Computed values

At the DFT-PBEsol level, LaPdGe$_{2}$Si (I4mm, #107) shows an elastic constant C33 of 151.6 GPa, an elastic constant C44 of 57.57 GPa, a Poisson's ratio (Hill average) of 0.306, a longitudinal speed of sound in a polycrystal of 4.819 km/s, a transverse speed of sound in a polycrystal of 2.548 km/s and an elastic Debye temperature of 317.3 K.

According to DFT-PBEsol, TaNbMo$_{4}$ (P$\bar{3}$m1, #164) has an elastic constant C33 of 342.8 GPa, an elastic constant C44 of 118.8 GPa, a Poisson's ratio (Hill average) of 0.320, a longitudinal speed of sound in a polycrystal of 5.841 km/s, a transverse speed of sound in a polycrystal of 3.003 km/s and an elastic Debye temperature of 397.6 K.

At the DFT-PBEsol level, Hf$_{4}$GaC$_{2}$Se (P$\bar{6}$m2, #187) shows an elastic constant C33 of 291.4 GPa, an elastic constant C44 of 125.0 GPa, a Poisson's ratio (Hill average) of 0.202, a longitudinal speed of sound in a polycrystal of 5.200 km/s, a transverse speed of sound in a polycrystal of 3.177 km/s and an elastic Debye temperature of 417.2 K.

According to DFT-PBEsol, ZrNi$_{6}$Al (P4/mmm, #123) has an elastic constant C33 of 264.5 GPa, an elastic constant C44 of 126.5 GPa, a Poisson's ratio (Hill average) of 0.304, a longitudinal speed of sound in a polycrystal of 6.174 km/s, a transverse speed of sound in a polycrystal of 3.275 km/s and an elastic Debye temperature of 479.3 K.

According to DFT-PBEsol, Pd$_{2}$AgCu$_{3}$ (P4/mmm, #123) has an elastic constant C33 of 192.0 GPa, an elastic constant C44 of 104.1 GPa, a Drude plasma energy (mean over directions) of 5.727 eV, a Drude plasma energy (in the basal plane) of 5.749 eV, a Drude plasma energy (along c) of 5.682 eV and a resistivity times mean free path, ρλ (mean over directions) of 13.08 10⁻¹⁶ Ω m².

At the DFT (LDA) level, Zr$_{2}$Ge (P4/nmm, #129) shows an elastic constant C33 of 292.7 GPa, an elastic constant C44 of 72.02 GPa and a Poisson's ratio (Hill average) of 0.288.

According to DFT-HSE06, CaNiPdSi$_{2}$ (I$\bar{4}$m2, #119) has an elastic constant C33 of 179.7 GPa, an elastic constant C44 of 57.47 GPa, a Poisson's ratio (Hill average) of 0.315, a longitudinal speed of sound in a polycrystal of 5.749 km/s, a transverse speed of sound in a polycrystal of 2.989 km/s and an elastic Debye temperature of 392.6 K.

According to DFT-PBEsol, Ta$_{3}$WN$_{4}$ (P$\bar{6}$m2, #187) has an elastic constant C33 of 779.5 GPa, an elastic constant C44 of 196.8 GPa, a Poisson's ratio (Hill average) of 0.249, a longitudinal speed of sound in a polycrystal of 6.577 km/s, a transverse speed of sound in a polycrystal of 3.800 km/s and an elastic Debye temperature of 573.9 K.